Computed values

With r2SCAN, we obtain for the neutral Y vacancy (V_Y) (14-fold site) in Y6NiIn2 (space group P-62m, #189) (27-atom host supercell) a density of states within about 0.4 eV of the Fermi level of 1.116 states/eV per atom. With r2SCAN+D3(BJ), we obtain for a Ta substitutional on Y (Ta_Y) in Y2IrPt3Al4 (space group P-4m2, #115) (1-in-8 replacement) a substitution energy of 3.46 eV. Calculations on a Mg substitutional on Ni (Mg_Ni) in MnNiN2 (space group I-42d, #122) (1-in-8 replacement) with PBEsol yield a substitution energy of -1.21 eV. Calculations on the neutral Sb vacancy (V_Sb) (site 2 of 2) in Sc4AsSb2Bi (space group P2/m, #10) (32-atom host supercell) with r2SCAN yield a density of states within about 0.4 eV of the Fermi level of 0.240 states/eV per atom. With HISS, we obtain for the (101) surface of MoAl4 (space group I4/m) (12.4 Å film) a theoretical band gap of 0.00 eV. With LDA, we obtain for a Cu substitutional on Fe (Cu_Fe) in Mn2FeCo (space group Pmm2, #25) (1-in-8 replacement) a density of states within about 0.4 eV of the Fermi level of 1.213 states/eV per atom. Calculations on a (100) slab of ScTiP (space group P4/nmm, #129) (thickness t = 13.0 Å) with PBEsol yield a surface energy of 1.96 J/m2. With HSE06, we obtain for VWIrRh5 (space group Amm2, #38) a theoretical band gap of 0.00 eV. Calculations on a Ga substitutional on Au (Ga_Au) in BaAu4Bi (space group F-43m, #216) (1-in-16 replacement) with r2SCAN yield a substitution energy of 0.03 eV. With PET-MAD-S 1.6 (machine-learned potential), we obtain for a (001) slab of Y2PdGe (space group P21/m, #11) (thickness t = 14.5 Å) a surface energy of 1.43 J/m2. With r2SCAN, we obtain for Y substituting for Cr in Cr2GaC MAX phase (space group P63/mmc) (1 in 16) (remark: doubtful) a substitution energy of -1.64 eV. With r2SCAN-L, we obtain for a Ga substitutional on Pt (Ga_Pt) in CoPtGe4 (space group R-3m, #166) (1-in-4 replacement) (remark: doubtful: it includes the strain energy of another functional's geometry) a substitution energy of 1.63 eV. With WC, we obtain for Ba2H3I (space group P-3m1) a theoretical widest gap near the Fermi level of 1.947 eV and a theoretical gap between filled and empty levels of 1.947 eV. Calculations on neutral Ru on the La site (Ru_La) (3-fold site) in CaLa2Ru (space group C2/m, #12) (24-atom host supercell) with PBEsol yield a density of states within about 0.4 eV of the Fermi level of 0.882 states/eV per atom. Calculations on K4H3F (space group Pm-3m, #221) with r2SCAN yield a theoretical widest gap near the Fermi level of 3.899 eV and a theoretical gap between filled and empty levels of 3.899 eV. With HSE06, we obtain for CoAlO4 (space group Cmmm, #65) a density of states within about 0.4 eV of the Fermi level of 0.173 states/eV per atom, a spin polarisation near the Fermi level of -100 % and a largest spin moment on one atom of 0.843 μB. With PBEsol, we obtain for the (001) surface of V3Ru (space group Cmcm) (4.2 Å film) a surface energy of 3.05 J/m2. Calculations on Lu4PdPt3Si4 (space group C2, #5) with r2SCAN yield a formation energy of -1.14 eV/atom. With LDA, we obtain for a (11-20) slab of AlGeP (space group P3m1, #156) (thickness t = 9.8 Å) (remark: doubtful: it includes the strain energy of another functional's geometry) a surface energy of 1.14 J/m2. Calculations on a (110) slab of Ta2WC3 (space group I4/mmm, #139) (thickness t = 8.8 Å) with r2SCAN+rVV10 yield a work function of 3.85 eV. With HSE06, we obtain for CdHgZn2S3Se (space group Cm) a theoretical band gap of 1.79 eV. Calculations on the (001) surface of Li2O (space group Pnma) (8.7 Å film) with r2SCAN yield a theoretical smallest direct gap of 3.034 eV. With TM, we obtain for a (001) slab of potassium astatide (KAt) (space group Fm-3m, #225) (thickness t = 14.4 Å) an ionization potential of 5.41 eV. Calculations on Ba3CuIn (space group C2/m) with HISS yield a density of states within about 0.4 eV of the Fermi level of 0.822 states/eV per atom. Calculations on TiAgIn (space group P63/mmc, #194) with PET-OMAD-S (machine-learned potential) yield an elastic constant C44 of 38.02 GPa, a Poisson's ratio (Hill average) of 0.316, a longitudinal speed of sound in a polycrystal of 4.521 km/s, a transverse speed of sound in a polycrystal of 2.347 km/s and an elastic Debye temperature of 298.0 K. With r2SCAN, we obtain for a (010) slab of La3Pd2Au3 (space group Cmcm, #63) (thickness t = 10.5 Å) a density of states within about 0.2 eV of the Fermi level of 0.727 states/eV per atom. With PBEsol, we obtain for Ir3Ge (space group I4/mcm) (remark: without LO-TO splitting) a highest zone-center phonon of 292 cm-1. With HSEsol, we obtain for a (110) slab of TaRu (space group Cmmm, #65) (thickness t = 9.0 Å) a work function of 4.64 eV. With HISS, we obtain for the (100) surface of PbBiO2F (space group P21/m) (12.3 Å film) a theoretical band gap of 4.18 eV. With r2SCAN, we obtain for a (110) slab of CaLa4Ag5 (space group P4/mmm, #123) (thickness t = 7.8 Å) a mean distance to the nearest neighbour of 3.174 Å, a distance between the film's outermost nuclei of 5.435 Å and a shortest distance between two atoms of 3.056 Å. With LDA, we obtain for La5PSb4 (space group I4/mmm, #139) (remark: doubtful: it includes the strain energy of another functional's geometry) a formation energy of -1.28 eV/atom. Calculations on a Mo substitutional on Ge (Mo_Ge) in chalcopyrite magnesium germanium phosphide (1-in-10 replacement) with DD-r2SCANH yield a theoretical gap between filled and empty levels of 1.039 eV.